Simulation summary

the Ni(CH2CCH2)* → Ni* + CH2CCH2* step on silicon-terminated NiSi2(111) was studied in rev-vdW-DF2 (remark: this method missed its lab check; the saddle has no imaginary mode on a rigid slab), where its forward barrier E_a,fwd, referenced to the adsorbed reactant equals 0.27 eV.
the reaction Co(CH3CH(CH3)NC(CH2)NCH(CH3)CH3)* → Co* + CH3CH(CH3)NC(CH2)NCH(CH3)CH3* on Si-terminated CoSi2(111) was studied in optB88-vdW//rev-vdW-DF2 (remark: the same calculation in rev-vdW-DF2 missed its lab check; the saddle has no imaginary mode on a rigid slab; DFT didn't follow the whole path; the saddle is mainly another motion than the bond's breaking), where its forward barrier E_a,fwd, referenced to the adsorbed reactant equals 1.12 eV.